First-principles data

Formula  System  Method  Remark  EA [eV]
In2GaBi3S9  two-dimensional (2D) nanosheet  PBEsol  doubtful  4.7
Ti2S3Se  two-dimensional (2D) nanosheet  r2SCAN+SOC  -  5.7